DFT results

PBE run on silver aluminum telluride (AgAlTe2) (I-42d), (001) plane strained biaxially by +1.5% finished: strain normal to the (001) plane = -1.970 %
PBE run on Ti2Mo2C3 (R3m), (0001) plane strained biaxially by +1% finished: volume = 11.7 Å³ per atom
SevenNet-0 (machine-learned potential) run on AuAl (R-3m) finished: volume = 17.5 Å³ per atom
PBE+D3(BJ) run on TaMoSe4 (P-6m2), +2% biaxial strain in the (0001) plane finished: lattice constant a = 3.430 Å, lattice constant c = 12.25 Å, density = 7.887 g/cm³, mean distance to the nearest neighbour = 2.575 Å, shortest distance from Ta to its first shell of neighbours = 2.593 Å, longest distance from Ta to its first shell of neighbours = 2.593 Å
optB88-vdW run on Hf3S5Se, 2D sheet (remark: doubtful) finished: ionization potential = 6.21 eV
PBE run on CuGeO2 (P4/nmm), at p = 2.5 GPa finished: density of states within about 0.2 eV of the Fermi level = 0.327 states/eV per atom
r2SCAN run on Hg2MnAlO5 (Ima2) finished: largest spin moment on one atom = 3.840 μB
LDA+SOC run on rammelsbergite (nickel diarsenide), (001) plane strained biaxially by +1.6% finished: density of states within about 0.2 eV of the Fermi level = 0.421 states/eV per atom